Relaxed structures from a DFT study of the aqueous cleavage of the Si-O bond of Si(OSiH3)F2-OSiH3 (a cluster model of SiO2) by acid hydrolysis with H3O⁺; 2 further explicit waters

They can include metastable forms and fragments. Learned potentials proposed many of the starting structures.

The reactants' complex (2 F, 13 H, 5 O and 3 Si atoms, charge +1, singlet), relaxed in B3LYP-D4 in a continuum of water:
23
pbc="F F F"
F 0.371 3.084 1.29
Si 0.373 1.535 0.899
F -1.027 1.009 1.474
O 1.583 0.841 1.659
Si 2.657 -0.372 2.006
O 0.379 1.423 -0.687
Si 0.939 0.856 -2.14
O -3.243 0.716 -0.378
O 0.042 -1.612 0.285
O -2.109 -1.424 -1.059
H 3.177 -0.942 0.745
H 3.755 0.237 2.788
H 1.971 -1.41 2.805
H 1.298 2.024 -2.972
H 2.123 0.001 -1.903
H -0.143 0.079 -2.781
H -4.171 0.584 -0.124
H -2.794 1.028 0.427
H -1.878 -1.359 -2.003
H -0.163 -2.052 1.126
H 0.676 -2.2 -0.157
H -2.592 -0.535 -0.781
H -1.224 -1.511 -0.521

The products' complex (2 F, 13 H, 5 O and 3 Si atoms, charge +1, singlet), relaxed in B3LYP-D4 in a continuum of water:
23
pbc="F F F"
F 3.233 0.783 -0.834
Si 1.937 1.338 -0.094
F 2.449 2.604 0.728
O 1.33 0.232 0.861
Si 0.55 -0.37 2.2
O -0.67 -1.832 -0.64
Si 0.75 -2.462 -1.273
O -3.036 1.446 0.657
O 0.815 1.786 -1.173
O -1.555 0.542 -1.192
H -0.89 -0.059 2.095
H 1.131 0.278 3.397
H 0.779 -1.828 2.232
H 0.44 -3.584 -2.188
H 1.638 -2.927 -0.185
H 1.356 -1.332 -2.006
H -2.604 1.361 1.524
H -2.144 0.919 -0.424
H -3.211 2.397 0.552
H -0.716 1.08 -1.235
H 0.987 2.448 -1.864
H -1.271 -0.405 -0.958
H -1.297 -2.414 -0.18

An intermediate (2 F, 13 H, 5 O and 3 Si atoms, charge +1, singlet), relaxed in B3LYP-D4 in a continuum of water:
23
pbc="F F F"
F 0.234 1.046 -2.437
Si -0.652 0.699 -1.058
F -1.813 1.747 -1.479
O -0.752 -0.903 -1.323
Si -0.063 -2.055 -2.292
O 0.516 1.28 -0.02
Si 1.814 2.295 -0.377
O -0.997 -1.68 2.041
O 0.872 0.027 2.269
O -1.796 0.354 0.453
H -0.499 -3.37 -1.772
H -0.524 -1.887 -3.69
H 1.414 -1.951 -2.232
H 1.321 3.486 -1.101
H 2.829 1.571 -1.17
H 2.368 2.675 0.94
H -0.745 -2.518 1.617
H 0.711 0.56 1.421
H -1.52 -1.916 2.826
H 0.725 0.618 3.032
H 0.159 -0.72 2.287
H -1.606 -0.448 1.011
H -1.997 1.091 1.054

An intermediate (2 F, 13 H, 5 O and 3 Si atoms, charge +1, singlet), relaxed in B3LYP-D4 in a continuum of water:
23
pbc="F F F"
F -0.824 1.435 -1.398
Si 0.049 0.484 -0.433
F 1.386 1.15 0.171
O -0.91 1.058 0.99
Si -1.696 0.076 2.152
O -0.321 -1.044 -0.057
Si -0.479 -2.615 -0.576
O 3.145 -1.304 -1.7
O 0.969 -0.055 -1.932
O -1.095 3.514 1.299
H -0.693 -0.774 2.817
H -2.279 1.057 3.088
H -2.744 -0.716 1.483
H -1.13 -3.357 0.523
H -1.314 -2.644 -1.796
H 0.863 -3.174 -0.857
H 3.743 -0.893 -1.053
H 1.875 -0.562 -1.828
H 2.981 -2.201 -1.362
H -0.979 2.116 1.117
H 1.06 0.58 -2.664
H -1.366 3.954 0.476
H -0.242 3.915 1.54

An intermediate (2 F, 13 H, 5 O and 3 Si atoms, charge +1, singlet), relaxed in B3LYP-D4 in a continuum of water:
23
pbc="F F F"
F 2.155 -0.176 -1.517
Si 0.692 0.132 -0.913
F 0.006 0.379 -2.394
O 0.33 1.581 -0.272
Si -0.464 2.987 -0.668
O 1.481 -0.215 0.813
Si 1.321 0.793 2.205
O -0.597 -2.493 1.494
O -0.28 -1.21 -0.608
O -1.997 -2.118 -2.156
H -1.868 2.681 -1.022
H -0.408 3.847 0.534
H 0.222 3.639 -1.806
H -0.115 0.967 2.474
H 1.982 0 3.261
H 2.025 2.064 1.966
H 0.235 -2.746 1.93
H 2.051 -1.002 0.895
H -1.086 -1.976 2.156
H -1 -1.563 -1.306
H -0.368 -1.731 0.312
H -2.69 -1.466 -2.355
H -1.628 -2.371 -3.02

An intermediate (2 F, 13 H, 5 O and 3 Si atoms, charge +1, singlet), relaxed in B3LYP-D4 in a continuum of water:
23
pbc="F F F"
F -1.355 -1.873 -0.448
Si 0.143 -1.255 -0.445
F 0.845 -2.728 -0.796
O -0.668 0.42 -0.052
Si -0.315 1.885 -0.862
O 0.716 -0.488 -1.771
Si 1.635 -0.805 -3.114
O -2.167 0.602 2.116
O 0.895 -1.13 1.042
O 0.182 0.158 3.095
H 1.135 2.137 -0.8
H -0.827 1.835 -2.242
H -1.057 2.888 -0.067
H 2.981 -1.274 -2.712
H 0.968 -1.832 -3.949
H 1.739 0.468 -3.859
H -2.828 -0.092 2.279
H -2.622 1.449 2.258
H -1.315 0.471 0.717
H 1.462 -1.882 1.281
H 0.538 -0.344 2.257
H -0.777 0.408 2.865
H 0.694 0.982 3.206

An intermediate (2 F, 13 H, 5 O and 3 Si atoms, charge +1, singlet), relaxed in B3LYP-D4 in a continuum of water:
23
pbc="F F F"
F -1.494 -1.167 2.281
Si -0.562 -0.337 1.171
F -0.538 1.009 2.074
O 0.7 -1.377 1.22
Si 1.102 -2.823 1.928
O 0.503 0.616 -0.08
Si 2.003 0.073 -0.7
O -0.469 2.838 -1.128
O -2.087 1.046 -2.053
O -1.727 -0.415 -0.023
H 0.126 -3.865 1.537
H 2.449 -3.172 1.428
H 1.125 -2.676 3.401
H 3.003 0.016 0.38
H 1.815 -1.224 -1.373
H 2.353 1.126 -1.679
H 0.171 1.507 -0.411
H 0.135 3.33 -1.709
H -0.868 3.493 -0.53
H -1.498 1.846 -1.836
H -1.75 0.631 -2.869
H -2.551 -0.862 0.232
H -1.943 0.388 -1.261
